Simulation summary

GaAl5As3Sb3 (Cm, No. 8), point defect V_Sb^0 (site 3 of 3), 24-atom cell, from the pure elements by SCAN+rVV10 (remark: doubtful: it includes the strain energy of another functional's geometry) => formation energy 3.50 eV
TaNb2Fe8Al (P3m1, No. 156), point defect V_Nb^0 (next to 1 Al, 12 Fe and 3 Ta), 36-atom cell by DFT (PBEsol) => D(E) averaged from about 0.4 eV below to about 0.4 eV above EF 1.132 states/eV per atom, spin polarization near EF -2.28 %, net spin magnetic moment per cell 26.08 μ_B, largest on-site spin moment 1.464 μ_B
HfCoGe (P-62c, No. 190), point defect Mn_Co (next to 6 Ge and 3 Hf), 1 in 12 by DFT-LDA => D(E) averaged from about 0.4 eV below to about 0.4 eV above EF 0.477 states/eV per atom, spin polarization near EF -5.00 %, largest on-site spin moment 0.971 μ_B
Pt4ZnAl3(100) surface (I4/mmm, No. 139), 10.0 Å film by vdW-DF3-opt1 => vacuum work function 5.13 eV
Rb4RhO4 (C2/m, No. 12) by MACE-MPA-0 (machine-learned potential) => compression modulus 27 GPa
gallium tantalate (GaTaO4) (C2/m, No. 12), (110) slab, 7.2 Å film by DFT (PBEsol) => electron affinity (EA) 3.39 eV
K2N2Cl (C2/m) by v2-sregTM => D(E) averaged from about 0.2 eV below to about 0.2 eV above EF 0.522 states/eV per atom
TaIrNiZn(100) surface (I-4m2, No. 119), 3.9 Å film by DFT (PBEsol) => vacuum work function 4.38 eV
RbKAgP (P21/m, No. 11), point defect V_P^0, 32-atom cell, from the pure elements by r2SCAN meta-GGA (remark: doubtful) => formation energy 3.16 eV
tantalum hemicarbide (Ta2C) (P-31m, No. 162), (10-10) slab, 17.1 Å film by HSE06 hybrid DFT => computed energy band gap 0.00 eV; vs lab value: bulk Ta2C (hexagonal): band gap 0 eV (metallic, no gap)
ordered KSn2Se0.5S3.5 (P1, No. 1) by r2SCAN meta-GGA (remark: doubtful) => hole effective mass mh* harmonically averaged over directions 2.616 m_0
TaNb2WSe8 (Imm2, No. 44) by HSE12s (remark: doubtful: the cell's symmetry or starting geometry may have kept it from a lower structure) => D(E) averaged from about 0.4 eV below to about 0.4 eV above EF 0.484 states/eV per atom
CaPS3, sheet by r²SCAN+D3(BJ)-ATM => computed maximum bandgap in the neighbourhood of the Fermi energy 3.227 eV, computed gap between the highest occupied and lowest unoccupied levels 3.227 eV
Ag2AsSe3(100) surface (Imm2, No. 44), 9.1 Å film by DFT-LDA => VBM depth below vacuum 5.50 eV
Ti3VC2N2 (P4/mmm, No. 123), point defect v_Ti^0 (next to 4 C and 2 N), 32-atom cell by HSE06 hybrid DFT => D(E) averaged from about 0.4 eV below to about 0.4 eV above EF 0.309 states/eV per atom
Hf3SiN (Cmcm, No. 63) by DFT (PBEsol) => Debye temperature (elastic) 392.6 K
Sc3InAl2N6 (Pmmm, No. 47) by HSE06 hybrid DFT => computed maximum bandgap in the neighbourhood of the Fermi energy 1.914 eV, computed gap between the highest occupied and lowest unoccupied levels 1.914 eV
BaCaAsF (P4/nmm), (101) surface, 8.4 Å film by DFT-LDA (remark: doubtful: it includes the strain energy of another functional's geometry) => surface formation energy 0.56 J/m2
Sr2ZnPAs, (100) film, about 14 Å thick (on the ordered crystal's own axes), with Bi for the outermost P by DFT (PBEsol) => mean distance to the closest neighbouring atom 2.703 Å, thickness excluding van der Waals radii 13.84 Å, distance from a substituent to the closest unsubstituted atom of the slab 2.710 Å
LaRu2Ga3 (P6/mmm, No. 191), point defect V_La^0, 36-atom cell by WC => D(E) averaged from about 0.4 eV below to about 0.4 eV above EF 0.787 states/eV per atom
hexagonal tungsten(VI) oxide (P6/mmm, No. 191), point defect Mn_W, 1 in 6 by DSH => computed maximum bandgap in the neighbourhood of the Fermi energy 0.699 eV, net spin magnetic moment per cell 5 μ_B, largest on-site spin moment 2.652 μ_B; vs lab value: WO3 (hexagonal, P6/mmm): optical gap 3.17 eV (nanostructure, hydrothermal nanosheet film grown with 20% ethanol, UV-Vis Tauc plot)
Ti4Ru5Sn(110) surface (P4/mmm, No. 123), 4.3 Å film by HSE06 hybrid DFT => computed energy band gap 0.00 eV
CrPt2Al (P4/mmm, No. 123), point defect V_Al^0, 32-atom cell by r²SCAN+rVV10 => D(E) averaged from about 0.4 eV below to about 0.4 eV above EF 0.513 states/eV per atom, spin polarization near EF 43.48 %, net spin magnetic moment per cell 31.17 μ_B, largest on-site spin moment 3.509 μ_B
Hf2Nb2WC5 (R3m, No. 160), point defect P_C (next to 6 Hf), 1 in 20 by MACE-MPA-0 (machine-learned potential) => substitution energy E_sub 0.85 eV